ordered Ba0.5Sr0.5Bi2O4, free-standing 2D crystal / rSCAN (remark: doubtful: it includes the strain energy of another functional's geometry) / mixing energy relative to isostructural SrBi2O4 and BaBi2O4 sheets: 4.971 meV per atom